Fe6 Ga6 Ho1 [Immm]
functional: DFT-PBE
a: 5.023 Å
cell length b: 8.497 Å
length of lattice vector c: 8.649 Å

Ba3ZrSn2O9 [P-3m1]
functional: SevenNet-l3i5 (machine-learned potential)
heat of formation: -2.55 eV per atom

N6 Ti1 Zr5 [Pmmm], -3% biaxial strain in the (001) plane
functional: DFT-r2SCAN
a: 3.109 Å
cell length b: 4.407 Å
length of lattice vector c: 9.833 Å
calculated density: 7.248 g/cm^3
average nearest-neighbor distance: 2.201 Å
minimum first-shell coordination distance d_min of Zr: 2.203 Å

Zn4SnSe5 [R-3m]
functional: LDA (VWN)
theoretical electronic band gap: 0.00 eV

MgS [Fm-3m], on the lattice of MgSe
functional: DFT-PBEsol
G_VRH: 33.08 GPa
Hill Young's modulus E_H: 77.67 GPa
stiffness matrix element C11: 66.66 GPa
stiffness matrix element C12: 26.26 GPa
stiffness matrix element C44: 46.03 GPa

Al1 Ga1 In1 N3 [P3m1]
functional: DFT-PBE
cell volume per atom: 12.8 Å³ per atom

Hf1 N2 V1 [P4/mmm], on the lattice of HfNbN2
functional: DFT-PBE
mean density of states in a window of roughly ±0.2 eV centred on E_F: 0.716 states/eV per atom
mean Fermi speed: 3.504 10⁵ m/s
spin polarization ratio near the Fermi energy: 52.40 %
highest spin moment of any atom: 1.397 μB

Cu1 Ni1 Ru2 [R3m]
functional: DFT (LDA)
theoretical electronic band gap: 0.00 eV

PdNi [R-3m], -1.5% biaxial strain in the (0001) plane
functional: DFT-PBE
net spin moment: 0.54 μB per atom

Au1 Cu2 Sn1 [F-43m]
functional: DFT-PBE
cell volume per atom: 16.6 Å³ per atom

C4 Hf1 Si2 Ti1 [P3m1], -1.5% biaxial strain in the (0001) plane
functional: B3LYP
theoretical electronic band gap: 2.24 eV

CuAu-ordered CuInTe2, at 2 GPa
functional: PET-MAD-S 1.6 (machine-learned potential)
G_VRH: 17.14 GPa
Hill Young's modulus E_H: 46.71 GPa
stiffness matrix element C11: 86.12 GPa
stiffness matrix element C12: 32.94 GPa
stiffness matrix element C13: 50.69 GPa
stiffness matrix element C33: 69.06 GPa
expt.: CuInTe2 (chalcopyrite, I-42d) at ambient pressure: Young's modulus 64 GPa (ultrasound)

Ge1 Mn4 Si1 Sm1 [Pnnm]
functional: DFT-PBE
heat of formation: -0.35 eV per atom

AlNO4 [I-4]
functional: DFT (LDA)
heat of formation: -1.39 eV per atom

SnSi3C4 [Amm2], +0.8% uniaxial strain along [100]
functional: GFN1-xTB (tight binding)
lowest optical phonon frequency at Γ (imaginary shown as negative): 139.4 1/cm

In4GaAlN6 [Cm]
functional: PET-OMAD-S (machine-learned potential)
G_VRH: 63.73 GPa
Hill Young's modulus E_H: 167.0 GPa